Calculated properties

[DFT (PBEsol)] As5Bi3Te6 in Pm: mean interatomic distance between bismuth and its 3 nearest neighbouring atoms = 2.899 Å, mean interatomic distance between arsenic and its 3 nearest neighbouring atoms = 2.824 Å
[PBEsol+DMFT] Pt2Ni3Al5 in P4/mmm, (110) surface, 4.2 Å film: max. long-lived d moment (PM state) = 0.098 μB, instantaneous d-shell moment (maximum over sites) = 0.959 μB, quasiparticle mass enhancement = 1.188
[optB88-vdW] BaIn3Sr2 in P4/mmm, (110) surface plane, 8.6 Å film: E_vac − E_F = 3.3 eV
[r²SCAN+SOC] HfSiW in Pnma, Zn on the W site, 1 in 8: N(E) within ~0.4 eV of E_F = 0.349 states/eV per atom
[r²SCAN+SOC] RuZr5 in C2/m, (100) surface plane, 5.1 Å film (remark: doubtful: it includes the strain energy of another functional's geometry): surface energy γ = 1.6 J/m²
[DFT (PBEsol)] BiMgPt6 in P4/mmm, neutral Bi vacancy, 32-atom cell, from the pure elements: defect formation energy = 1.7 eV
[DFT (PBEsol)] corundum-type indium oxide, (11-20) surface plane, 8.3 Å film: E_vac − E_CBM = 5.9 eV [lab value: In2O3 (Ia-3): electron affinity = 4.5 eV]
[r2SCAN meta-GGA] Ru3Si2Ta in P4/mmm, neutral Ta-on-Ru antisite defect (14-fold site), 24-atom cell: average outward breathing displacement of the defect's nearest neighbours = 0.043 Å, max. displacement of host atoms = 0.085 Å